* H-covered InP(001)-2×2, neutral O atom on P's site, one H per dimer, 1.39 nm² cell: HSE06-D3(BJ)//r2SCAN+rVV10 (remark: r2SCAN+rVV10 missed its lab check; includes a rearrangement of the surface; the dopant has lost some of that site's bonds) segregation energy from the ninth atomic layer to the top atomic layer (a covered site) (negative if favourable) -1.18 eV